First-principles data

## MoSi2(001) surface [I4/mmm], outer planes as cut: Si/Mo/Si/Si at depths of 0.0/1.3/2.6/3.9 Å, axes: 3.2 × 3.2 × 7.9 Å
optB88-vdW//rev-vdW-DF2 results
remark: not checked against measurements
WF: 4.68 eV
observed: MoSi2 (I4/mmm): work function = 4.73 eV